First-principles data

| compound | space group | system | theory | remark | result |
|---|---|---|---|---|---|
| rhombohedral In₇Se₁₀ | R32, no. 155 | (112̄0) surface plane, Se-terminated, with 2 Se beneath, from the bulk band edges | HSE | - | electron affinity (EA) 4.31 eV |
| tetragonal hafnium silicate (HfSiO₄) | I4₁/amd, no. 141 | Si vacancy neighboring O-site F | HSE | F_O–v_Si(+1) can rearrange into a lower defect; the host may rearrange around F_O–v_Si(+1); F_O–v_Si can rearrange into a lower defect; v_Si(0) can rearrange into a lower defect; v_Si can rearrange into a lower defect | association energy (> 0 is attractive) for (F(O)–V(Si))⁺ from F(O)⁺ + V(Si)⁰ 2.22 eV |
| Ca4Ir | I41/amd | (101) surface, ending in Ca over Ca and 2 Ca | r²SCAN | - | mean in-plane tensile surface stress 0.5 N/m |
| antiperovskite La3InN | Pm-3m | (111) surface, ending in La3In over N | r2SCAN+rVV10 | - | electron work function 3.11 eV |
| CrNb4S8 | P63/mmc | neutral S vacancy, site 4f at 1/3 2/3 0.12, S-rich | r²SCAN | - | energy of formation 3.43 eV |
| monoclinic V₂Ti₃O₉ | C2/c, no. 15 | (201̄) surface plane, O-terminated, with TiO, O and V₂O beneath, from the bulk band edges | r2SCAN+U | - | ionization energy 5.89 eV |
| tetragonal ZnCdTe₂ | I4̄2d, no. 122 | Te-site F | HSE | - | (+/-) defect level above the top of the valence band 1.28 eV; (+/-) defect level below the bottom of the conduction band 0.60 eV |
| cubic rubidium hexafluorosilicate (Rb₂SiF₆) | Fm3̄m, no. 225 | (110) surface plane, terminated by 2 F, with Rb₂SiF₂ beneath | r²SCAN | - | displacement of surface fluorine atoms away from the middle of the slab -0.10 Å |